First-principles data

Formula, Symmetry, Theory, Formation energy [eV per atom]
In₃ZnY₈, P6₃mc, r2SCAN, -0.4